Simulation summary

compound  space group  method  bulk modulus [GPa]
orthorhombic CrMoPtRh5  Amm2, no. 38  r²SCAN  263